DFT results

At the SevenNet-0 (machine-learned potential) level, ordered Mg0.25Zn0.25Cd0.5O [No. 115] (SL with (m, n) = (2, 2)) shows a formation enthalpy of -1.53 eV atom⁻¹.
According to r2SCAN+D4, a sheet of ordered In0.5Ga0.5Te (bilayer, parallel stacking, Te over Ga) (remark: doubtful) has a CBM depth below vacuum of 3.90 eV.
According to rev-vdW-DF2, a sheet of InSe (two layers, turned 180°, Se over Se) has an ionization energy of 5.95 eV.
According to RPBE, ZrTiWN3 [No. 156] (remark: doubtful: it includes the strain energy of another functional's geometry) has a formation enthalpy of -1.08 eV atom⁻¹.
At the PBE+D3(BJ) level, a sheet of CdCl2 (cadmium chloride) (bilayer, parallel stacking, Cl over Cd) shows an ionization energy of 7.96 eV.
At the PBE level, ordered AlSb0.5As0.5 [No. 115] (SL with (m, n) = (1, 1)) (remark: doubtful) shows a direction-averaged optical dielectric constant of 11.51.
According to r2SCAN, ZrWC [No. 156] (remark: doubtful: it includes the strain energy of another functional's geometry) has a formation enthalpy of -0.43 eV atom⁻¹.
According to PBE, RuPd [No. 166] (SL with (m, n) = (2, 2)) has a mean density of states in a window of roughly ±0.4 eV centred on E_F of 1.090 states/eV per atom, an isotropically averaged Drude plasma energy of 6.741 eV, an unscreened plasma energy in the basal plane of 7.522 eV, a Drude plasma energy ħω_p along the c axis of 4.812 eV, a product of resistivity and electron mean free path, averaged over directions of 6.017 10⁻¹⁶ Ω m² and a resistivity–mean free path product in the basal plane of 4.761 10⁻¹⁶ Ω m².
According to PBEsol, AuCuPd [No. 13] (SL with (m, n) = (2, 2)) has a formation enthalpy of -0.04 eV atom⁻¹.
According to PBEsol, La2MnCoSiGe [No. 6] (SL with (m, n) = (2, 2)) has a crystallographic density D_x of 6.921 g/cm3, a mean nearest-neighbour distance of 2.561 Å, a unit-cell parameter a of 7.085 Å, a lattice parameter b of 4.083 Å, a length of lattice vector c of 8.169 Å and a conventional unit-cell parameter β of 90.00 deg.
At the LAK level, CsMgBr3 (cesium magnesium bromide) [No. 194] shows a m_h* (harmonic average over directions) of 1.377 m_0.
According to r2SCAN, ordered CdSnS0.5SeTe0.5 [No. 25] (SL with (m, n) = (2, 2)) has a volume of 25.8 Å^3/atom.
According to r2SCAN, ferroelectric lithium tantalate [No. 161] (remark: doubtful) has a m_h* (harmonic average over directions) of 1.905 m_0.
At the PBEsol level, Mg3P2 (magnesium phosphide) [No. 164] shows a crystallographic density D_x of 2.332 g/cm3, a mean nearest-neighbour distance of 2.579 Å, a unit-cell parameter a of 4.137 Å, a length of lattice vector c of 6.481 Å and an average bond length from P to its 7 closest atoms of 2.671 Å. Experiment gives Mg3P2 (Ia-3) a density of 2.02 g/cm³.
According to LDA, CuAu-ordered Ga2AsP [P-4m2] (1 + 1 superlattice) has a Debye temperature derived from elastic moduli of 380.1 K.
At the PBEsol level, Ti2TaCrC2 [P63/mmc] shows a formation enthalpy of -0.46 eV atom⁻¹.
At the LDA level, FePdNi2 [No. 25] shows a theoretical VBM–CBM gap of 0.00 eV.
According to PBE, a sheet of MoS2 (molybdenum disulphide) (bilayer, 180° twist, S above a hollow site) has a CBM depth below vacuum of 4.16 eV.
At the SCAN level, Au [I4/mmm] shows a mean density of states in a window of roughly ±0.4 eV centred on E_F of 0.271 states/eV per atom.
According to LDA, a sheet of GeSe (two layers, parallel, Ge over Ge) (remark: doubtful) has an ionization energy of 5.61 eV.
At the r2SCAN level, WTiO4 [No. 65] (remark: doubtful: it includes the strain energy of another functional's geometry) shows a formation enthalpy of -2.64 eV atom⁻¹.
At the LDA (VWN) level, layered hexagonal scandium nitride (remark: doubtful: the gap is so narrow that the bands may be inverted) shows a m_h* (harmonic average over directions) of 0.323 m_0.
According to PET-OMat-S (machine-learned potential), a sheet of AuInSe2 (remark: doubtful: it includes the strain energy of another functional's geometry) has a formation enthalpy of -0.28 eV atom⁻¹.
At the PET-OMAD-S (machine-learned potential) level, AuSn2Sb2 [No. 50] (SL with (m, n) = (2, 2)) shows a formation enthalpy of -0.01 eV atom⁻¹.
According to LDA, a sheet of PtNiSe2 (two monolayers stacked with a 180° twist, selenium above selenium) (remark: doubtful) has a work function Φ of 5.35 eV.
According to EAM (force field), CoPt2Ni [No. 47] has a volume of 12.8 Å^3/atom.
At the PBEsol level, In2NSb [No. 115] shows a volume of 23.7 Å^3/atom.
According to PBE, Sc2InN3 [No. 71] has a unit-cell parameter a of 3.248 Å, a lattice parameter b of 4.580 Å, a length of lattice vector c of 9.671 Å, a crystallographic density D_x of 5.696 g/cm3, a mean nearest-neighbour distance of 2.244 Å and an average bond length from In to its 6 closest atoms of 2.332 Å.
According to MACE-MPA-0 (machine-learned potential), AlGaSb2 [P3m1] (2 + 2 superlattice) has a volume of 29.8 Å^3/atom.
At the PBE+D3(BJ) level, a sheet of PtS2 (platinum disulfide) (bilayer, parallel stacking, S over Pt) shows an ionization energy of 5.86 eV.
At the AM05 level, Pd3CoSe2Te2 [No. 156] shows a mean density of states in a window of roughly ±0.4 eV centred on E_F of 0.664 states/eV per atom.
At the PBEsol level, GaP (gallium phosphide) shows an electron band mass of 0.32 m_0. Experiment gives it an electron mass of 0.35 m_e (zincblende, X minimum).